{"compound": "MgZnZr", "space_group": "P4/nmm, No. 129", "system": "(001) plane strained biaxially by +3.6%, remaining dimensions unchanged", "method": "DFT (LDA)", "calculated band gap [eV]": 0.00}
{"compound": "Ba₃SSe₂", "space_group": "Immm, No. 71", "method": "PBEsol+D3(BJ)", "volume [Å³ per atom]": 33.0}
{"compound": "AgCdCuGeS₃Se", "space_group": "P1, No. 1", "method": "DFT-PBEsol", "bulk modulus [GPa]": 69}
{"compound": "LiBiF4", "space_group": "I41/amd", "method": "HSE12s", "remark": "without LO-TO splitting", "top optical phonon [cm⁻¹]": 467}
{"compound": "Sc3Pt2Zn", "space_group": "P4/mmm", "method": "DFT-PBEsol", "lowest optical phonon at the zone centre (negative if imaginary) [cm⁻¹]": 70.64}
{"compound": "AgAl₂BaZn", "space_group": "Imm2, No. 44", "method": "DFT-r2SCAN", "energy of formation [eV per atom]": -0.23}
{"compound": "BeMgTe₄Zn₂", "space_group": "R3m, No. 160", "method": "DFT-PBEsol", "volume [Å³ per atom]": 27.7}
{"compound": "Mg₂S₄TeZn₃", "space_group": "R3m, No. 160", "method": "PET-OMAD-S (machine-learned potential)", "shear modulus (Hill average) [GPa]": 21.12, "Young's modulus (Hill average) [GPa]": 56.59, "elastic constant C11 [GPa]": 90.46, "elastic constant C12 [GPa]": 45.34, "elastic constant C13 [GPa]": 36.06, "elastic constant C33 [GPa]": 115.0}
{"compound": "Cl₆LaRb₃", "space_group": "C2/m, No. 12", "method": "DFT-PBEsol", "volume [Å³ per atom]": 36.3}
{"compound": "Au₄GaHf", "space_group": "Cmmm, No. 65", "method": "DFT-PBEsol", "volume [Å³ per atom]": 17.3}
{"compound": "Ca₃F₂N₂Sr", "space_group": "R-3m, No. 166", "method": "DFT-HSE06", "bulk modulus [GPa]": 69}
{"compound": "Co₃TaTi₄", "space_group": "P4/mmm, No. 123", "system": "+1.6% [110] uniaxial strain", "method": "WC", "volume [Å³ per atom]": 13.8}
{"compound": "BaBrSe", "space_group": "Immm, No. 71", "method": "DFT-HSE06", "volume [Å³ per atom]": 37.1}
{"compound": "BeHgP₄Si₂", "space_group": "I-4, No. 82", "method": "DFT-r2SCAN", "hole mass (harmonic mean over directions) [m_e]": 0.292}
{"compound": "Al₄Ge₃P₄Si", "space_group": "Cm, No. 8", "method": "DFT-PBEsol", "volume [Å³ per atom]": 21.1}
{"compound": "Ti2CSi", "space_group": "Pmc21", "method": "DFT (LDA)", "energy of formation [eV per atom]": -0.57}
{"compound": "ordered Zr₀.₅Ti₀.₅Te₂", "space_group": "P2/m, No. 10", "system": "-3% [001] uniaxial strain", "method": "HSE06+D3(BJ)", "energy relative to the unstrained cell [meV/atom]": 7.124, "uniaxial stress, positive in tension [GPa]": -2.911}
{"compound": "ordered Si₀.₅Ge₀.₅O₂", "space_group": "Pnc2, No. 30", "method": "DFT-r2SCAN", "static permittivity": 12.2}
{"compound": "ordered TaAs₀.₅P₀.₅", "space_group": "Imm2, No. 44", "method": "DFT-PBEsol", "longitudinal speed of sound in a polycrystal [km/s]": 5.459, "transverse speed of sound in a polycrystal [km/s]": 3.088, "elastic Debye temperature [K]": 403.9}
{"compound": "BaO₆PtSe", "space_group": "P312, No. 149", "system": "lattice fixed to that of BaPtTeO₆", "method": "GW (G0W0 from HSE06)", "calculated smallest direct gap [eV]": 4.161}
{"compound": "Ba₂Ge₃Rh₂Si₃", "space_group": "C2, No. 5", "system": "-0.75% [001] uniaxial strain", "method": "DFT-PBEsol", "density of states within about 0.2 eV of the Fermi level [states/eV per atom]": 0.407, "energy relative to the unstrained cell [meV/atom]": 0.445, "uniaxial stress, positive in tension [GPa]": -0.932}
{"compound": "CdSe₄SnZn", "space_group": "I-4, No. 82", "system": "under biaxial strain of -1% in the (001) plane", "method": "DFT-PBEsol", "calculated smallest direct gap [eV]": 0.775}
{"compound": "AlIn₂Sr₃", "space_group": "P4/mmm, No. 123", "method": "DFT-r2SCAN", "Drude plasma energy (mean over directions) [eV]": 5.359, "Drude plasma energy (in the basal plane) [eV]": 5.447, "Drude plasma energy (along c) [eV]": 5.180, "resistivity times mean free path, ρλ (mean over directions) [10⁻¹⁶ Ω m²]": 14.56, "resistivity times mean free path, ρλ (in the basal plane) [10⁻¹⁶ Ω m²]": 14.27, "resistivity times mean free path, ρλ (along c) [10⁻¹⁶ Ω m²]": 15.19}
{"compound": "LiNOTi", "space_group": "Pmmn, No. 59", "method": "DFT-PBEsol", "lowest optical phonon at the zone centre (negative if imaginary) [cm⁻¹]": 113.0}
{"compound": "SrEuPt2Ge6", "space_group": "Amm2", "method": "HISS", "density of states within about 0.2 eV of the Fermi level [states/eV per atom]": 0.270, "spin polarisation near the Fermi level [%]": -1.49, "largest spin moment on one atom [μB]": 6.973}
{"compound": "lanthanum sulfide", "space_group": "R-3, No. 148", "system": "lattice fixed to that of Lu₂S₃", "method": "DFT-r2SCAN", "remark": "without LO-TO splitting", "top optical phonon [cm⁻¹]": 413}
{"compound": "zinc-blende strontium oxide", "space_group": "F-43m, No. 216", "method": "AFQMC", "bulk modulus [GPa]": 68, "experiment": "SrO (Fm-3m): bulk modulus 89.28 GPa (298 K, isothermal)"}
{"compound": "MoTaW₂", "space_group": "Fm-3m, No. 225", "method": "optB88-vdW", "mean Fermi velocity [10⁵ m/s]": 7.628, "shear modulus (Hill average) [GPa]": 110.4, "Young's modulus (Hill average) [GPa]": 291.1, "elastic constant C11 [GPa]": 437.3, "elastic constant C12 [GPa]": 182.3, "elastic constant C44 [GPa]": 100.3}
{"compound": "O₅PbTi₂", "space_group": "C2, No. 5", "system": "lattice fixed to that of BaTi₂O₅", "method": "DFT-HSE06", "calculated band gap [eV]": 3.80}
{"compound": "Cs₂H₆InNa", "space_group": "Fm-3m, No. 225", "system": "pressurized to 1.5 GPa", "method": "PBEsol+D3(BJ)-ATM", "static permittivity": 9.3}
{"compound": "Al₂InN₄Sc", "space_group": "P-4m2, No. 115", "method": "PET-OMat-S+D3(BJ) (machine-learned potential)", "shear modulus (Hill average) [GPa]": 67.36, "Young's modulus (Hill average) [GPa]": 177.7, "elastic constant C11 [GPa]": 291.7, "elastic constant C12 [GPa]": 63.61, "elastic constant C13 [GPa]": 137.6, "elastic constant C33 [GPa]": 210.2}
{"compound": "BeCs₂P₂Rb₂", "space_group": "R-3m, No. 166", "method": "DFT-PBEsol", "energy of formation [eV per atom]": -0.35}